Simulation summary

optB88-vdW//r²SCAN+rVV10 run on a-Si3N4 slab terminated by NH2 (4.3 nm⁻²) and NH (4.3 nm⁻²), reaction C9H22NO3Si* → C9H20O3Si + NH2* at a full inhibitor layer of (3-aminopropyl)triethoxysilane (bound by APTES → SiC9H22NO3* + H*; 1.7 per nm²), A = 1.16 nm² per cell (remark: r2SCAN+rVV10 missed its lab check on layers' densities and losses; its edge-sharing tetrahedra may be unusually reactive; one patch of a glass that a learned potential made; the slab has a lower form) finished: reaction barrier = 2.82 eV, reaction energy before product desorption = 0.47 eV, reaction energy to the separated products = 2.02 eV, energy of desorption of the volatile product = 1.55 eV
r²SCAN+rVV10 run on bare W(110) slab, reaction WOCl4 → WOCl3* + Cl* at a full inhibitor layer of aniline (bound by aniline → C6H6N* + ½ H2; 2.7 per nm²), A = 1.48 nm² per cell (remark: not checked against measurements; from a constrained structure, not a true saddle; the adsorbed precursor is ionized, so this holds only at about one per cell) finished: energy barrier with respect to the adsorbed state = 0.42 eV